DFT results

Q: What does r2SCAN meta-GGA give for trigonal Y₃AsS₂ in P3̄m1 (in the unit cell of Sc₃AsS₂)?
A: The out-of-plane (c-axis) ρλ product is 17.46 10⁻¹⁶ Ω m².

Q: What does r2SCAN meta-GGA give for Cu2GaIn3 in P-4m2?
A: The out-of-plane (c-axis) ρλ product is 9.916 10⁻¹⁶ Ω m².

Q: What does r2SCAN meta-GGA give for trigonal AgAsSe in P3̄m1?
A: The out-of-plane (c-axis) ρλ product is 58.86 10⁻¹⁶ Ω m².

Task: estimate the r2SCAN meta-GGA result for trigonal LaAl₂B₂ in P3̄m1 (in the unit cell of LaAl₂C₂).
Answer: out-of-plane (c-axis) ρλ product 14.25 10⁻¹⁶ Ω m²

Q: What does r2SCAN meta-GGA give for tetragonal TiCu₄ in I4/m?
A: The out-of-plane (c-axis) ρλ product is 12.46 10⁻¹⁶ Ω m².

Task: estimate the r2SCAN+SOC result for hexagonal ordered Zr₀.₅Ti₀.₅B₂ in P6/mmm (SL with (m, n) = (1, 1)).
Answer: out-of-plane (c-axis) ρλ product 29.85 10⁻¹⁶ Ω m²

Q: What does r2SCAN meta-GGA give for tetragonal BaRu₂Sb₂ in I4/mmm?
A: The out-of-plane (c-axis) ρλ product is 25.81 10⁻¹⁶ Ω m².

Q: What does r2SCAN meta-GGA give for tetragonal Y₃ZnCu₂ in P4/mmm?
A: The out-of-plane (c-axis) ρλ product is 16.02 10⁻¹⁶ Ω m².

Task: estimate the r2SCAN meta-GGA result for LaScPt2Ga2 in P-3m1.
Answer: out-of-plane (c-axis) ρλ product 13.69 10⁻¹⁶ Ω m²

Q: What does r2SCAN meta-GGA give for Ta3Si in I4/mmm?
A: The out-of-plane (c-axis) ρλ product is 14.81 10⁻¹⁶ Ω m².

Q: What does r2SCAN meta-GGA give for tetragonal CaTiGa in P4/nmm (in the unit cell of CaScGa)?
A: The out-of-plane (c-axis) ρλ product is 55.82 10⁻¹⁶ Ω m².

Q: What does r2SCAN meta-GGA give for tetragonal LuPtGe₃ in I4mm (in the unit cell of LaPtGe₃)?
A: The out-of-plane (c-axis) ρλ product is 43.18 10⁻¹⁶ Ω m².

Q: What does DFT (PBEsol) give for Hf3MoRu2 in P4/mmm?
A: The out-of-plane (c-axis) ρλ product is 15.75 10⁻¹⁶ Ω m², the VRH Poisson's ratio is 0.308, the longitudinal wave speed cL in a polycrystal is 4.804 km/s, the transverse acoustic velocity vT in polycrystalline form is 2.529 km/s and the θD from elastic constants is 328.0 K.

Q: What does DFT (PBEsol) give for rhombohedral Mo₂VC₂ in R3̄m (in the unit cell of Ta₂VC₂)?
A: The out-of-plane (c-axis) ρλ product is 9.940 10⁻¹⁶ Ω m².

Task: estimate the DFT (PBEsol) result for trigonal Ni₂Sn₃ in P3̄m1 (in the unit cell of Ni₂In₃).
Answer: out-of-plane (c-axis) ρλ product 9.295 10⁻¹⁶ Ω m²

Q: What does r2SCAN meta-GGA give for tetragonal BaRu₂GeP in I4mm?
A: The out-of-plane (c-axis) ρλ product is 16.21 10⁻¹⁶ Ω m².